Q: What does r2SCAN ΔSCF give for an O atom (neighbours Ga at 1.77 Å (which has 3 O), Zn at 1.96 Å (4 O), Zn at 2.02 Å (4 O); 1.86 Å from the defect) at an O vacancy (charge +2; the missing O was bonded to 1 Ga and 2 Zn; nearest metals Zn at 2.0 Å, Ga at 2.0 Å, Zn at 2.5 Å, Zn at 3.2 Å and Ga at 3.2 Å) in Ga-Zn-O in the amorphous phase (Ga:Zn at. ratio 1:5) (remark: not checked against measurements; a learned potential made the glass; without the cell's charged background, about 0.2 eV higher per unit of positive charge)?
A: The ΔBE(O 1s) relative to the O mean in the defect-free film is 0.70 eV.

Q: What does r2SCAN ΔSCF give for an O atom (neighbours Ga at 1.85 Å (which has 4 O), Ga at 1.85 Å (4 O), Zn at 2.02 Å (3 O); 3.46 Å from the defect) at an O vacancy (charge 0; the missing O was bonded to 1 Ga and 2 Zn; nearest metals Ga at 1.5 Å, Zn at 1.6 Å, Zn at 2.6 Å, Ga at 2.9 Å and Zn at 3.7 Å) in amorphous In-Ga-Zn oxide (In:Ga:Zn = 1:3:6) (remark: not checked against measurements; a learned potential made the glass; includes a lasting rearrangement of the glass)?
A: The ΔBE(O 1s) relative to the O mean in the defect-free film is -0.21 eV.

Q: What does PBEsol ΔSCF on r2SCAN+rVV10 geometries give for an O atom (bonded to C, and to Mo of the surface) of intact adsorbed Mo(CO)6 on bare Mo(110) surface (surface concentration Γ = 0.89 nm⁻²) (remark: not checked against measurements; partly dissociated, with a bond stretched by over 18%)?
A: The chemical shift ΔE$_{b}$ of the O 1s photoelectron line against C-bonded O in Mo hexacarbonyl vapour, on adding the substrate's work function before adsorption is -3.86 eV.

Task: estimate the HSE06 ΔSCF on r2SCAN geometries result for an O atom (neighbours Ga at 1.82 Å (which has 4 O), In at 2.07 Å (4 O), In at 2.20 Å (5 O); 2.48 Å from the defect) at interstitial H (charge -1; as H on metal; nearest metals In at 2.0 Å, In at 2.0 Å, Zn at 2.4 Å, Zn at 2.9 Å and In at 3.1 Å) in reduced-density amorphous InGaZnO$_{4}$ (ρ = 5.53 g cm⁻³) (remark: not checked against measurements; a learned potential made the glass; usually not the lowest form at this charge; without the cell's charged background, about 0.2 eV higher per unit of positive charge).
Answer: ΔBE(O 1s) relative to the O mean in the defect-free film -0.41 eV

Task: estimate the r2SCAN ΔSCF result for an O atom (neighbours In at 2.01 Å (which has 5 O), In at 2.08 Å (5 O), In at 2.09 Å (6 O)) in In-Zn-O in the amorphous phase (In:Zn at. ratio 5:1) (quenched structure 1, no defects) (remark: not checked against measurements; a learned potential made the glass).
Answer: ΔBE(O 1s) relative to the O mean in the defect-free film 0.31 eV

Q: What does LAK ΔSCF on r2SCAN geometries give for an O atom (of a hydroxyl; neighbours Zn at 1.97 Å (which has 4 O), Zn at 1.98 Å (4 O), Zn at 2.26 Å (4 O); H at 0.973 Å; 0.97 Å from the defect) at interstitial H (charge -1; as a hydroxyl; nearest metals Zn at 2.5 Å, Ga at 2.6 Å, Zn at 2.6 Å, Zn at 2.6 Å and Zn at 2.6 Å) in Ga-Zn-O in the amorphous phase (Ga:Zn at. ratio 1:1) (remark: a learned potential made the glass; it may ionize in a larger cell; metals trap two of the electrons, and in HSE06 such forms are almost never as stable as charge +1; includes a lasting rearrangement of the glass; without the cell's charged background, about 0.2 eV higher per unit of positive charge)?
A: The ΔBE(O 1s) relative to the O mean in the defect-free film is 1.33 eV.

Task: estimate the HSE06 ΔSCF on r2SCAN geometries result for the vacancy–hydrogen complex (V$_{Hf}$–H$_{i}$) in zircon-type HfSiO$_{4}$ (charge -3, atom: O with 1 H at 0.98 Å, 1 Si at 1.64 Å and 1 Hf at 2.25 Å, 1.0 Å from the defect) (remark: such values missed their lab check).
Answer: ΔE$_{B}$(O 1s) relative to the perfect crystal 0.92 eV

Task: estimate the PBEsol ΔSCF on r2SCAN geometries result for the vacancy–hydrogen complex (V$_{Zr}$–H$_{i}$) in monoclinic HfZrO$_{4}$ (space group Pc) (polar orthorhombic phase, Hf and Zr in alternate (001) planes, charge -3, atom: O with 2 Hf at 2.06 to 2.09 Å and 1 Zr at 2.13 Å, 2.3 Å from the defect) (remark: such values missed their lab check).
Answer: O 1s BE shift referenced to the same crystallographic site in the pristine host -1.16 eV and O 1s binding energy minus its site-averaged value in the defect-free lattice -0.93 eV

Task: estimate the PBEsol ΔSCF on HSE06 geometries result for an O atom (bonded to 2 Si at 1.63 to 1.64 Å with an angle of 124°; 1.7 Å into the amorphous SiO2 from the SiO2/HfO2 interface nearest the channel's lower face) in a stack of (001) silicon with HfO$_{2}$ over an interlayer of SiO$_{2}$ (remark: atoms' shifts narrowly missed their lab check; one small model of the interface).
Answer: shift in oxygen 1s binding energy from the average for atoms inside the amorphous SiO$_{2}$ layer atop the channel 0.26 eV, oxygen 1s chemical shift excluding final-state screening, referred to the average photoemission line inside the amorphous SiO$_{2}$ on the upper surface of the channel 0.35 eV and O 1s CLS, final-state part (ref. mean line inside a-SiO$_{2}$ on top channel face) -0.09 eV

Q: What does HSE06 ΔSCF on r2SCAN geometries give for an O atom (neighbours Ga at 1.84 Å (which has 5 O), Ga at 1.86 Å (4 O), Ga at 1.97 Å (6 O)) in glassy Ga$_{2}$O$_{3}$ (quenched structure 3, no defects) (remark: not checked against measurements; a learned potential made the glass)?
A: The ΔBE(O 1s) relative to the O mean in the defect-free film is -0.66 eV.

Task: estimate the r2SCAN ΔSCF result for an aluminum-site vacancy (VAl) in alpha-Al$_{2}$O$_{3}$ (space group R$\bar{3}$c) (charge -3, atom: O with 3 Al at 1.76 to 1.85 Å, 2.1 Å from the defect) (remark: such values missed their lab check).
Answer: ΔE$_{B}$(O 1s) relative to the perfect crystal -2.01 eV, initial-state contribution to the O 1s core-level shift relative to the perfect crystal -2.21 eV and final-state contribution to the O 1s core-level shift relative to the perfect crystal 0.20 eV

Task: estimate the r2SCAN ΔSCF on HSE06 geometries result for an O atom (bonded to 2 Si at 1.62 to 1.69 Å with an angle of 120°; 3.3 Å from the defect's centre; 0.5 Å into the Si from the interface) at a Si dangling bond (backed by three Si, a model of the Pb1 centre) (charge +1; 1.4 Å into the Si from the interface) in a stack of SiO2 on Si(001) under 1.5% biaxial tension (remark: atoms' shifts narrowly missed their lab check; one small model of the interface).
Answer: O 1s core-level shift relative to the same atom in the defect-free structure 0.39 eV